Calculated properties

* α-cristobalite SiO2 (101) with silanol number αOH = 4.9 nm⁻² (single silanols), adsorbed product of the step O-HfI3* + H2O → O-HfI2(OH)* + HI (earlier: HfI4 binds at O-H and loses I as HI), surface coverage 0.61 nm⁻²: r2SCAN on r2SCAN+rVV10 geometries (remark: the product may have lower forms) change in vacuum level on adsorption (after minus before) 0.19 eV
* BC adsorbed on the Al/Co-terminated CoAl(110) surface: rev-vdW-DF2 shortest adsorbate-to-substrate B–Co bond distance 1.92 Å, shortest adsorbate-to-substrate B–Al bond distance 2.19 Å, shortest adsorbate-to-substrate C–Co bond distance 1.92 Å, shortest adsorbate-to-substrate C–Al bond distance 1.99 Å, B–C bond length in the adsorbate 1.48 Å